DFT results

## monoclinic HfO2 in P21/c, Au on Hf's site, net spin 0 μB at charge -1 and 1 μB at charge -2
HISS results
mass-weighted structural difference ΔQ = (Σ mi ΔR_i²)^½ between charge states -1 and -2: 2.69 amu^½ Å
largest shift in atomic position between the relaxed -1 and -2 charge states: 0.17 Å